DFT results

formula; symmetry; system; functional; remark; result; measured
zinc beryllium sulfide (ZnBeS2); I-42d; -; r2SCAN; -; "rigidity modulus 50 GPa; Young's modulus 126 GPa"; -
lanthanum gold germanide (LaAuGe); P63mc; -; r2SCAN; -; net spin moment 0.00 Bohr magnetons per atom; -
rubidium lead oxide (Rb2PbO2); P-1; (01-1) slab; r²SCAN+rVV10; -; IP 3.35 eV; -
titanium vanadium tungsten oxide (Ti7V16WO32); I-42m; -; r²SCAN+U; -; "largest site-resolved magnetic moment 2.14 Bohr magnetons; magnetisation μ0M 0.00 T; energy advantage of parallel spin alignment over the best alternative arrangement -195 meV per magnetic atom"; -
(0001) F48SSe7 surface; R-3; -; r²SCAN+rVV10; -; surface energy per unit area 0.09 J m-2; -
SSi8Te7; P-1; -; HSE06; -; calculated E_gap with SO coupling 0.45 eV; -
hafnium zirconate; P-4m2; carriers: electrons; HSE06; -; smallest HSE06 direct gap between the first and second conduction bands near the band edge (up to 5 eV) 0.22 eV; -
(311) tungsten dinitride surface; Fd-3m; -; r2SCAN; may be polar; surface energy per unit area 1.45 J m-2; -
AsSbSe3; Pnma; neutral vacancy on the Se sublattice; HSE06+D3; -; vacancy-induced Δμ_tot 0.00 Bohr magnetons; -
Mn-Fe-Al compound MnFeAl; P4/nmm; (001) slab; r2SCAN; on the Fe side of (001), next to Fe, at a higher saddle than the lowest, with the bond at 1.83 Å; r²SCAN transition state energy for dissociative chemisorption of N2 0.751 eV; -
BGe2Sb; I-42d; -; r2SCAN; -; "density 5.72 g/cc; E_hull (compound itself excluded from the hull) 183 meV per atom; cohesive energy (E_coh) 3.93 eV/atom"; -
Ti5Al2C3; R-3m; -; r2SCAN; -; net spin moment 0.00 Bohr magnetons per atom; -
niobium germanide (NbGe); Immm; (110) slab; r2SCAN; -; surface energy per unit area 1.51 J m-2; -
magnesium orthogermanate; Imma; -; G₀W₀@r²SCAN; -; calculated fundamental band gap from G₀W₀ 6.39 eV; Mg2GeO4 (spinel, Fd-3m): optical gap 5.1 eV (film, spectroscopic ellipsometry)
yttrium silver tungsten oxide (YAgW2O8); C2/m; -; HSE06; -; calculated smallest valence-to-conduction band separation at the same k-point 4.52 eV; -
barium cobalt vanadate; I41/acd; -; r²SCAN+U; -; net spin moment 0.00 Bohr magnetons per atom; -
Mo; Im-3m; -; r2SCAN; -; heat of formation 0.00 eV/atom; -
(111) L12 AuCu3 surface; -; -; r2SCAN; -; "energy of adsorption of H2O (r²SCAN meta-GGA) -0.36 eV; energy of adsorption of NH3 (r²SCAN meta-GGA) -0.69 eV; r²SCAN relative adsorption energy ΔΔE_ads(H2O − NH3) 0.33 eV"; -
Ca8Nb7O32P; P1; -; r2SCAN; -; calculated bandgap 3.26 eV; -
gallium aluminum antimonide (GaAlSb2); P-4m2; -; r2SCAN; -; "rigidity modulus 33 GPa; Young's modulus 83 GPa"; -
tungstic oxide; Pbcm; N-on-O substitution; r²SCAN, against HSE06's band edges; -; "depth of the donor charge transition level from the CBM 1.27 eV; trap depth of the deepest defect level, relative to the nearest band edge 1.27 eV; acceptor level position above Ev 1.63 eV; classical energy barrier to non-radiative capture at the defect 0.05 eV; acceptor PL peak energy 0.46 eV"; -
filled beta-manganese Co2Mo3N; -; -; r2SCAN; -; net spin moment 0.50 Bohr magnetons per atom; -
InGaN2; Pmc21; -; r2SCAN; -; net spin moment 0.00 Bohr magnetons per atom; -
magnesium iridium oxide (Mg3IrO6); R3; -; r2SCAN; -; "density 5.74 g/cc; E_hull (compound itself excluded from the hull) 24 meV per atom; cohesive energy (E_coh) 5.00 eV/atom"; -